Calculated properties

* oxygen vacancy near the a-Al$_2$O$_3$/a-InGa$_3$Zn$_2$O$_8$ interface, 5.0 Å into the amorphous InGa3Zn2O8 from interface 2, at a site bonded to 2 Ga + 2 Zn: HSE (remark: one site in one model; a metastable level; the glass itself may hold the carrier; this method missed its lab check) transition level above valence band of amorphous InGa3Zn2O8 (+1/0) 2.45 eV, transition level below conduction band of amorphous InGa3Zn2O8 (+1/0) 0.42 eV, transition level above valence band of amorphous Al2O3 (+1/0) 2.04 eV, transition level below conduction band of amorphous Al2O3 (+1/0) 3.40 eV
* interstitial H near the interface of amorphous HfO2 on amorphous InGa3Zn2O8, 1.4 Å into the amorphous InGa3Zn2O8 from interface 1, bonded to 1 O at charge +1, bonded to 1 In + 1 Zn at charge -1: HISS (remark: one site in one model; one charge is only metastable; the same calculation in HSE06 missed its lab check) transition level above valence band of amorphous InGa3Zn2O8 (+1/0) 6.54 eV